Task: estimate the GGA-PBEsol result for the Σ3 (111)[1-10] symmetric tilt grain boundary in bcc Mo (loading along the GB normal at 0 K, no Poisson relaxation, 30-site bicrystal cell, narrowest dimension 4.5 Å, GB separation 14 Å, cutoff 450 eV, strain from clean bicrystal length L_0, σ > 0 in tension).
Answer: normal stress (at 18% strain) 36.3 GPa, normal stress (at 21% strain) 38.6 GPa and normal stress (at 22.5% strain) 39.5 GPa